formula, symmetry, theory, remark, result
CdTe (110) on top of Ag2BaSnS4 (001), -, r²SCAN+rVV10 with HSE06 band edges, -, valence band discontinuity ΔE_v (positive if higher in CdTe) -0.380 eV; conduction band discontinuity ΔE_c (positive if higher in CdTe) -0.410 eV
"Fm-3m Pt(100) on Pnma YScO3(001), fit 4", -, r²SCAN+rVV10, -, closest atomic contact across the interface 2.06 Å; interfacial dipole energy 1.61 eV
BN on PtTeS, -, r²SCAN+rVV10 with HSE06 band edges, this method failed a lab check: barrier for holes, valence band discontinuity ΔE_v (positive if higher in PtTeS) 0.217 eV
"RbH (100)/InN (10-10), lattice match 2", -, r²SCAN+rVV10, -, ideal work of separation (W_sep) 0.873 J/m²; closest atomic contact across the interface 1.85 Å; interfacial dipole energy -2.94 eV
Lu2O3 (110)/cubic ZrO2 (110), -, r²SCAN+rVV10, -, ideal work of separation (W_sep) 3.41 J/m²; closest atomic contact across the interface 2.08 Å; interfacial dipole energy -0.594 eV
Ag (111) contact to WS2 (0001), -, r²SCAN+rVV10 with HSE06 band edges, this method failed a lab check: a barrier's change between two metals on one substrate, barrier height Φ_Bn 0.437 eV; barrier height Φ_Bp 1.07 eV
TiO2 (112) [I4_1/amd] on top of FeP2 (101), -, r²SCAN+rVV10 with HSE06 band edges, -, valence band discontinuity ΔE_v (positive if higher in TiO2) -2.23 eV; conduction band discontinuity ΔE_c (positive if higher in TiO2) -0.248 eV
Pt2Si (112)/IrSi (010), -, r²SCAN+rVV10, -, ideal work of separation (W_sep) 3.32 J/m²; closest atomic contact across the interface 2.40 Å; V_CPD 0.350 eV
palmierite-type Ba3Nb2O8, R-3m, hybrid DFT (HSE06), -, calculated VBM–CBM gap 6.14 eV
I4/m Zr5Te4(110) on I41/amd TiO2(112), -, r²SCAN+rVV10, -, closest atomic contact across the interface 1.99 Å; interfacial dipole energy -1.77 eV
C2/m TaAs2(20-1) on I4/mmm Ba2HfS4(001), -, r²SCAN+rVV10, -, closest atomic contact across the interface 2.92 Å; interfacial dipole energy 1.66 eV
Ti2AlC (0001) contact to MgGeAs2 (100), -, r²SCAN+rVV10 with HSE06 band edges, this method failed a lab check: a barrier's change between two metals on one substrate, barrier height Φ_Bn 0.815 eV; barrier height Φ_Bp 0.698 eV
NiOs on an a-Al2O3 substrate, -, DFT (r2SCAN), a learned potential made the glass, electrode work function (WF) after interface cleavage 4.59 eV; work of separation W_sep without relaxation 1.63 J/m²
Fm-3m AcH2(111) on P63mc CdSe(10-10), -, r²SCAN+rVV10, -, closest atomic contact across the interface 3.13 Å; interfacial dipole energy -2.17 eV
NaCl (110)/Ni (111) interface, -, r²SCAN+rVV10, this method failed a lab check: a work of adhesion's change between two substrates, "separation work 0.650 J/m²; min(W_sep, 2γ_metal) 0.646 J/m²; wetting angle θ 138 degrees"
ZnP2 (001) on top of AlInP2 (001) [zincblende (100)], -, r²SCAN+rVV10 with HSE06 band edges, -, valence band discontinuity ΔE_v (positive if higher in ZnP2) -0.122 eV; conduction band discontinuity ΔE_c (positive if higher in ZnP2) -0.184 eV
BaNb2O6 (021)/Si (100), -, r²SCAN+rVV10, -, ideal work of separation (W_sep) 1.63 J/m²; closest atomic contact across the interface 1.65 Å; interfacial dipole energy -1.65 eV
Pnma Sr3GeO(010) on P42/nmc HfO2(001), -, r²SCAN+rVV10, -, ideal work of separation (W_sep) 1.34 J/m²; closest atomic contact across the interface 1.99 Å; interfacial dipole energy -1.24 eV
P63/mmc Ti(10-11) on Fd-3m Ge(100), -, r²SCAN+rVV10, -, closest atomic contact across the interface 2.54 Å; interfacial dipole energy -0.270 eV
WSi2 (001)/TiSi2 (010) [Cmcm], -, r²SCAN+rVV10, -, ideal work of separation (W_sep) 3.44 J/m²; closest atomic contact across the interface 2.36 Å; V_CPD 0.838 eV
FeCo (110)/RuP2 (010), -, r²SCAN+rVV10, this method failed a lab check: work of separation, ideal work of separation (W_sep) 3.23 J/m²
P63/mmc La(0001) on Cmcm InBr(010), -, r²SCAN+rVV10, this method failed a lab check: work of separation, ideal work of separation (W_sep) 1.43 J/m²
trigonal HgNi2S3, P-3m1, r²SCAN+rVV10, -, r2SCAN+rVV10 work of adhesion W_ad with Zn(0001) 1.01 J/m²; r2SCAN+rVV10 interfacial energy with Zn(0001) 0.14 J/m²; wetting ratio with the zinc (0001) surface calculated using r2SCAN with the rVV10 van der Waals correction 0.848
"Sn (100)/LaSb (100), lattice match 2", -, r²SCAN+rVV10, -, ideal work of separation (W_sep) 0.928 J/m²; closest atomic contact across the interface 3.01 Å; V_CPD 0.189 eV